Within HSE06@PBE, Y2GeSiO7 [Pm] (+1% biaxial strain in the (001) plane) is found to have a calculated band gap of 5.9 eV.
NiTi₂HfSi₄ [Pm] ((010) in-plane biaxial strain of -2%) was studied in PBE, where its calculated band gap equals 0.0 eV.
Within HSE06@PBE, CuPt-ordered GaAlAs2 [R3m] is found to have a calculated band gap of 1.4 eV.
Within r2SCAN+SOC, Mo₂Ta₃C₅ [Immm] ((100) in-plane biaxial strain of +2%, no out-of-plane cell relaxation) is found to have a calculated band gap of 0.0 eV.